Compound & Symmetry & Case & Theory & Remark & Total spin population on the C atoms [electrons] & Total spin population on the O atoms [electrons] & Total spin population on the Si atoms [electrons] \\
\hline
4H-SiC & P63mc & O on C's site next to Si on C's site, 4H polytype, charge +1, spin 1/2, on the hexagonal site of C and the quasi-cubic site of C, about Cs symmetry & PBEsol on HSE06 geometries & this charge is never the stable one & 0.22 & 0.10 & 0.68 \\